First-principles data

crystal  measured  theory  ρ [g/cm³]  energy relative to the most stable decomposition products [meV/atom]  cohesive energy (E_coh) [eV/atom]
beta-sodium aluminate  density 2.74 g/cm³ (β)  PBE  2.67  -111  5.25